Simulation summary

Crystal, Space group, Case, Theory, Specific surface energy [J/m²]
Ti5Ni3, P4/mmm, "(110) surface, 4.2 Å film", PBEsol, 2.02